DFT results

According to HSE06 on r2SCAN+rVV10 geometries, magnesium-doped wurtzite ZnS (25% of cation sites) (stress-free, one Zn₃₆Mg₁₂S₄₈ SQS, homogeneous ferroelectric reversal along the path through the layered-hexagonal nonpolar reference) has a calculated band gap (at the transition state) of 2.7 eV. At the rev-vdW-DF2 level, the band of the rock of CH3 bonded to N (mixed with the antisymmetric N-C stretch of CH3 bonded to N; the lower in wavenumber of 2 such; 12 modes per cell) at the reacting site after the step Hf(NMe2)4 → Hf(NMe2)3* + NMe2* on bare AlN(10-10) (0.9 nm² cell) (remark: the product may have lower forms) shows a harmonic wavenumber (intensity-weighted mean) of 1089 cm-1. At the r²SCAN level, the N dopant at the O site of amorphous Ga-Zn-O with cation ratio Ga:Zn = 1:2 (O site originally coordinated by two Ga (1.89, 1.95 Å) and two Zn (2.09, 2.15 Å), Fermi level at the CBM, relative to ½N₂ and ½O₂) (remark: a learned potential made the glass; not checked against measurements, and a related check on crystals missed; a single hole may be bound too weakly; one site in one model; may include the glass's own relaxation) shows a formation energy (charge 0) of 4.11 eV. According to HSE06//r2SCAN+rVV10, Si on 1L 1T-PtSe₂ (one adsorbed atom) (remark: the same calculation in r2SCAN+rVV10 missed its lab check on barriers; the adatom is metastable, as it's lower once it enters or rearranges the surface; it may sink or react before it hops) has a hopping diffusion barrier in the easiest direction of 1.101 eV. According to DD-PBE0, the F dopant at the O site of amorphous In-Zn-O with cation ratio In:Zn = 1:5 (remark: a learned potential made the glass; not checked against measurements; some of its traps are shallow in r2SCAN, and may ionise in a larger cell) has a standard deviation over sites of the transition level (+1/-1) of 0.32 eV. At the DD-PBE0 on HSE06 geometries level, Y on La's site next to Y on La's site in hexagonal La2O3 [P-3m1] (charge +1, spin 1/2, about Cs symmetry) shows a net spin on all the La atoms of 0.00 electrons, a net spin on all the O atoms of 1.02 electrons and a net spin on all the Y atoms of -0.02 electrons. At the HSE06 on r2SCAN geometries level, a Ga atom (with a share of the trapped electrons; neighbours O at 1.87, 1.88 and 1.90 Å; nearest metal In at 2.51 Å; 2.92 Å from the defect) at an O vacancy holding one H (charge -1; as H on metal; the missing O was bonded to 3 Ga; nearest metals Ga at 1.6 Å, Ga at 2.1 Å, Ga at 2.9 Å, In at 3.1 Å and In at 3.4 Å) in amorphous In-Ga oxide (In:Ga = 1:2) (remark: such values missed their lab check; a learned potential made the glass; metals trap two of the electrons, and in HSE06 such forms are almost never as stable as charge +1; includes a lasting rearrangement of the glass; the sign means little, as η is near 1) shows a quadrupole coupling C_Q of ⁷¹Ga of 14.9 MHz and a field-gradient asymmetry η of 0.98. At the RPBE//r2SCAN+rVV10 level, the ligand transfer F* + AlCl2(CH3) → Cl* + AlFCl(CH3), which hands Cl to a top Zr atom (originally bonded to 6 F) on β-ZrF₄ (1̄11) surface (surface unit cell of 1.80 nm²) (remark: r2SCAN+rVV10 missed its lab check on barriers; a higher saddle may lie on the way) shows an activation barrier (from the adsorbed state) of 0.29 eV, a transition-state energy (relative to the separated reactants) of 0.20 eV, a reverse barrier (from the adsorbed products) of 0.42 eV and an overall barrier (largest rise from any state to a later one, desorption included) of 0.35 eV. At the DD-PBE0 on HSE06 geometries level, tungsten at the tin position in cassiterite (tin dioxide) (charge +1, spin 1/2, about D2h symmetry, nucleus: Sn with 6 O at 2.06 to 2.11 Å, 3.73 Å from the atom with the most spin, mean of 4 alike) (remark: sensitive to the k-mesh; the isotropic part lacks core polarization) shows an isotropic ¹¹⁹Sn hyperfine coupling a of -204 MHz and an axial ¹¹⁹Sn hyperfine coupling b (A∥ = a + 2b) of -5.39 MHz. According to TASK, interstitially incorporated O close to where an amorphous Al₂O₃ film meets bixbyite-phase In₂O₃(001) (0.0 Å into the amorphous Al2O3 from interface 2, bonded to 2 Al + 1 O at charge +2, bonded to 4 In at charge -2) (remark: one site in one model; its depth differs with its charge; the same calculation in HSE06 missed its lab check) has an effective correlation energy U (charge 0) of 1.48 eV. According to r²SCAN, an interstitial sulfur atom in titanium trialuminide [I4/mmm, no. 139] (S₂ partial pressure of 1 bar, provided no compound precipitates) (remark: not checked against measurements) has a log10 of the solubility in S atoms per host atom (100 °C) of -24.9, a log10 of the solubility in S atoms per host atom (400 °C) of -16.2 and a log10 of the solubility in S atoms per host atom (800 °C) of -12.1. According to HSE06 on r2SCAN geometries, an O atom (bonded to 2 In and 1 Ga; 3.92 Å from the defect) at an O vacancy holding one H (charge +1; as H on metal; the missing O was bonded to 4 In; nearest metals In at 2.1 Å, In at 2.1 Å, In at 2.4 Å, In at 2.5 Å and Ga at 3.4 Å) in amorphous In-Ga oxide (In:Ga = 2:1) (remark: such values missed their lab check; a learned potential made the glass) has a quadrupole coupling C_Q of ¹⁷O of 5.68 MHz. According to PBEsol on HSE06 geometries, a fluorine–fluorine defect pair (Fᵢ–F_O) in monoclinic zirconia (charge -1, spin 1/2, on the O site with 3 Zr at a mean 2.09 Å, about C1 symmetry, nucleus: Zr with 7 O at 2.07 to 2.32 Å, 3.37 Å from the atom with the most spin) has a net spin on the atom (in its Voronoi cell) of 0.093 electrons. At the RPBE//rev-vdW-DF2 level, the dissociation of adsorbed ScI₃ into adsorbed ScI₂ and I on CH₃-precovered Al/Sc-terminated Al₃Sc(111) (8.6 CH₃/nm²) (1.16 nm² surface supercell) (remark: it binds differently on the clean surface) shows an energy of the transition state less that on the clean surface, both relative to the gas of 3.32 eV. According to LAK on r2SCAN geometries, an O atom (bonded to 2 Ga and 1 Zn; 3.24 Å from the defect) at an O vacancy holding one H (charge -1; as H on metal; the missing O was bonded to 3 Ga; nearest metals Ga at 1.6 Å, Ga at 2.1 Å, Ga at 2.2 Å, Zn at 3.2 Å and Ga at 3.6 Å) in amorphous Ga-Zn-O with Ga:Zn = 5:1 (remark: such values missed their lab check; a learned potential made the glass; metals trap two of the electrons) has a quadrupole coupling C_Q of ¹⁷O of 5.49 MHz. According to rev-vdW-DF2, the band of the rock of CH3 bonded to Si (mixed with the antisymmetric Si-C stretch of CH3 bonded to Si; the 3rd highest in wavenumber of 3 such; one mode per cell) at the reacting site after the step O-H* + SiMe3(OMe) → O-SiMe2(OMe)* + CH4 on low-cristobalite SiO₂(101) (single-silanol coverage: 4.9 nm⁻²) (1.6 nm² supercell) (remark: such values missed their lab check in r2SCAN+rVV10; the product may have lower forms; less sure, as it couples to atoms that were held) has a harmonic wavenumber of 678 cm-1. At the r2SCAN on r2SCAN+rVV10 geometries level, a C atom (bonded to 2 O) of intact adsorbed CO2 on amorphous HfO2 with 6.7 F per nm² (coverage 0.84 per nm²) (remark: one small patch, and a learned potential made the glass; the surface is metastable, as it has a lower form; a bond of the surface opens; less sure, as electrons probably drifted into a level that the hole pulls down) shows a Bader charge of C (with the core hole, counting its charge) of 1.10 e and an adsorbate's gain of Bader electrons with the core hole (which overstates the charge transfer) of 0.43. At the harmonic transition-state theory on r2SCAN+rVV10//rev-vdW-DF2 level, the dissociation of adsorbed SiClI₃ into adsorbed SiI₃ and Cl on Ni/Si-terminated NiSi(010) (b < a < c setting) (remark: the same calculation in rev-vdW-DF2 missed its lab check on barriers; an adsorbate has partly split; it probably has a faster way to split; only an estimate, as no saddle converged; a reactant or product has no intact minimum) shows a log10 of the backward rate constant in s⁻¹ (300 °C, per site at unit coverages) of 1.1. At the r2SCAN+rVV10 level, the reaction N-Ti(NH2)(NMe2)2* + NH3 → N-Ti(NH2)2(NMe2)* + HNMe2 (co-reactant's ligand exchange; following N-H* + Ti(NMe2)4 → N-Ti(NMe2)3* + HNMe2 and then N-Ti(NMe2)3* + NH3 → N-Ti(NH2)(NMe2)2* + HNMe2; the grafted Ti is bonded to one NH of the surface) on β-Si3N4(0001) with 6.0 NH2 and 6.0 NH per nm² (1.50 nm² cell) shows a zero-point correction to the activation barrier (from the adsorbed state) of -0.11 eV, a zero-point correction to the transition-state energy (relative to the separated reactants) of -0.04 eV, a zero-point correction to the adsorption energy before reaction of 0.07 eV and a zero-point correction to the reaction energy (from the separated reactants to the separated products) of 0.02 eV. According to HSE06, a gold–aluminum defect pair (Au_Si–Al_Si) in diamond cubic silicon [Fd3̄m, no. 227] (charge 0, spin 1, about C3v symmetry, nucleus: Si with 4 Si at 2.35 to 2.36 Å, 7.73 Å from the atom with the most spin, mean of 6 alike) (remark: the ground state is unsure; the isotropic part lacks core polarization) has a principal ²⁹Si hyperfine value (smallest in size) of -1.67 MHz, a principal ²⁹Si hyperfine value (middle in size) of -1.79 MHz and a principal ²⁹Si hyperfine value (largest in size) of -4.59 MHz. At the GGA-PBEsol level, the band of the bend of OH bonded to Ga and In (mixed with the bend of OH bonded to two Zn; the 3rd highest in wavenumber of 4 such; one mode per cell) at the reacting site before the step O-H* + O-WF5* → (O)2WF4* + HF (earlier: WF6 binds at O-H and loses F as HF) on amorphous InGaZnO₄ slab bearing 6.9 OH per square nanometer of surface (1.2 nm² supercell) (remark: not checked against measurements; one small patch, and a learned potential made the glass) shows an infrared intensity (per cell, field normal to the surface) of 1.5 km/mol. According to r2SCAN on r2SCAN+rVV10 geometries, the adsorbed product of the step O-H* + SiH2Cl2 → O-SiH2Cl* + HCl on Ge(100)-(2×1), with one OH and one H on each dimer, and every OH on the same side of the row (coverage 0.78 per nm²) (remark: the product may have lower forms) has a shift of the vacuum level by the adsorbate (relative to the adsorbate-free surface) of 0.12 eV. At the PBEsol on HSE06 geometries level, an O vacancy (charge +2; 0.9 Å into the amorphous HfO2 from the SiO2/HfO2 interface nearest the channel's upper face; nearest its centre are Hf at 2.1 Å, O at 2.1 Å and O at 2.1 Å) in a stack of HfO₂/SiO₂ (IL)/Si(110) (remark: atoms' shifts narrowly missed their lab check; one small model of the interface; includes a wider rearrangement of the stack) shows an initial-state O 1s binding-energy shift caused by the defect (one atom 3.5 Å from the defect's centre) of 0.39 eV, an initial-state Si 2p binding-energy shift caused by the defect (one atom 3.6 Å from the defect's centre) of 0.05 eV, an initial-state O 1s binding-energy shift caused by the defect (one atom 3.7 Å from the defect's centre) of -0.06 eV, an initial-state O 1s binding-energy shift caused by the defect (one atom 3.8 Å from the defect's centre) of -0.12 eV and an initial-state Hf 4f binding-energy shift caused by the defect (one atom 3.9 Å from the defect's centre) of 0.54 eV. At the r2SCAN+rVV10 level, wurtzite AlN co-doped with Be (8.33% of cation sites) and Sn (8.33% of cation sites) (zero stress, one Al₄₀Be₄Sn₄N₄₈ SQS supercell, best unconstrained minimum-energy path found for switching 48 f.u.) shows a volume per cation site (at the transition state) of 21.42 Å³, a c/a ratio (at the transition state) of 1.619 and a calculated band gap (at the transition state) of 2.9 eV. At the HSE06 level, a Si vacancy near the interface of SiO2 on Si(111) (1.9 Å into the Si from interface 1, at a site bonded to 4 Si) (remark: one site in one model; a metastable level; a nearby site is lower; a lower state of another sort isn't counted; the carrier is trapped on other atoms nearby; this method missed its lab check; includes rebonding) shows a vertical level above valence band of Si (charge -2 to -1) of 0.96 eV, a relaxation energy after the vertical transition (charge -2 to -1) of 0.02 eV and a mass-weighted displacement ΔQ between the charge states (-1/-2) of 11.9 amu^½ Å. At the rev-vdW-DF2 level, the decomposition of surface-bound SiH₃CH₃ to surface-bound SiH₂CH₃ and H on Si-terminated PtSi(011) (b < a < c) bearing an F precoverage of 7.6 per nm² (1.58 nm² surface supercell) (remark: this method missed its lab check on clean surfaces' barriers; the layer has a lower arrangement that the search missed; the saddle has no imaginary mode on a rigid slab; the surface itself rearranges; counts from the reactant's rearranged layer; the top may be too high, as its layer is in a higher form than the reactant's; may include a further rebuilding of the surface; it binds differently on the clean surface) shows an energy of the transition state less that on the clean surface, both relative to the gas of 0.20 eV. According to r²SCAN, HfO₂ (polar orthorhombic, No. 29) doped with Mg and Mo on 6.25% and 6.25% of the cation sites respectively (fully relaxed, one Hf₂₈Mg₂Mo₂O₆₄ SQS, uniform switching through the tetragonal P4_2/nmc structure) (remark: the same calculation in r2SCAN+rVV10 missed its lab check; the tetragonal structure is distorted; real films switch at far lower fields) has an intrinsic coercive field from the path's steepest slope (forward) of 11.5 MV/cm and an intrinsic coercive field from the path's steepest slope (backward) of 11.9 MV/cm. According to r2SCAN on r2SCAN+rVV10 geometries, tetragonal PbTiO₃ with Y replacing Ti at a head-to-tail 90° (101) domain wall (defect charge -1, position (0.5, 0.5, 0.5) in the cell of the nonpolar reference structure, wall area per defect 89 Å²) (remark: not checked against measurements; the periodic cell distorts the wall's potential step; uncorrected for its images' field, which can attract the wall) has a binding energy to the wall (positive if they attract) of 0.133 eV and a size of its energy difference between the two domains of 0.001 eV. At the r2SCAN+rVV10 level, a wurtzite AlN(0001) capacitor with short-circuited Pt(111) electrodes (8 cation planes thick, fcc Pt strained to fit the film, abrupt single-domain model, with 1/3 N added for each outermost cation at its top interface, polarized away from the top interface, planes counted from the interface that the polarization points away from) (remark: not checked against measurements; an electrode reconstructed) shows a density of states at the Fermi level in cation plane 7 of 0.0037 per eV per cation and a density of states at the Fermi level in cation plane 8 of 0.0064 per eV per cation. According to r2SCAN+rVV10, the reaction Ga(CH3)3(g) → Ga(CH3)2* + CH3* (dissociative adsorption; Ga(CH3)2 goes to the As atom and CH3 to the Al atom) at two bonded surface atoms (bare Al and bare As) on clean GaAs(110) (1.35 nm² cell) has a zero-point correction to the reaction energy (from the separated reactants to the product) of 0.04 eV. At the r²SCAN level, an O atom (bonded to 2 In and 2 Zn; 3.25 Å from the defect) at an O vacancy (charge +2; the missing O was bonded to 4 Zn; nearest metals Zn at 2.0 Å, Zn at 2.1 Å, Zn at 2.1 Å, Zn at 2.3 Å and Ga at 3.3 Å) in amorphous In-Ga-Zn oxide (In:Ga:Zn = 5:1:6) (remark: not checked against measurements; a learned potential made the glass; without the cell's charged background, about 0.2 eV higher per unit of positive charge; with the core hole its sign may differ) shows an initial-state O 1s binding-energy shift (relative to its element's mean in the defect-free film) of 0.12 eV and an initial-state O 1s binding-energy shift (relative to the same atom without the defect) of -0.04 eV. According to transition-state theory with Eckart tunneling on ωB97M-V//ωB97X-D3(BJ), the gas-phase protonolysis V(N(CH₃)₂)4 + HCOOH → V(N(CH₃)₂)3(HCOO) + HN(CH₃)₂ (remark: this method missed its lab check on rates; overstated, as the saddle lies below the reactants) has a log10 of the reaction probability per collision (100 °C, high-pressure limit) of -2.2, a log10 of the reaction probability per collision (200 °C, high-pressure limit) of -3.0, a log10 of the reaction probability per collision (300 °C, high-pressure limit) of -3.5 and a log10 of the reaction probability per collision (400 °C, high-pressure limit) of -3.8.